compound  case  theory  remark  isotropic ⁶⁹Ga hyperfine coupling [MHz]  principal ⁶⁹Ga hyperfine value (smallest in size) [MHz]  principal ⁶⁹Ga hyperfine value (middle in size) [MHz]  principal ⁶⁹Ga hyperfine value (largest in size) [MHz]
low-density a-InGaZnO4 (ρ = 5.24 g/cm³)  Ga atom (neighbours O at 1.82, 1.87, 1.89 and 1.90 Å; nearest metal Zn at 2.88 Å; 5.29 Å from the defect) at an O vacancy holding one H (charge 0; as H on metal; the missing O was bonded to 2 Ga and 2 Zn; nearest metals Ga at 1.7 Å, Zn at 2.5 Å, Ga at 2.9 Å, In at 3.3 Å and Zn at 3.5 Å)  LAK on r2SCAN geometries  not checked against measurements; a learned potential made the glass; the isotropic part lacks core polarization; this form is never the stable one in HSE06  45.4  42.6  43.4  50.3
amorphous Ga2O3  Ga atom (neighbours O at 1.81, 1.86, 1.93 and 1.98 Å; nearest metal Ga at 2.94 Å; 4.92 Å from the defect) at an O vacancy (charge +1; the missing O was bonded to 3 Ga; nearest metals Ga at 1.8 Å, Ga at 1.8 Å, Ga at 1.9 Å, Ga at 3.4 Å and Ga at 3.5 Å)  LAK on r2SCAN geometries  not checked against measurements; a learned potential made the glass; the isotropic part lacks core polarization; this form is never the stable one in HSE06  35.6  33.3  33.5  40.1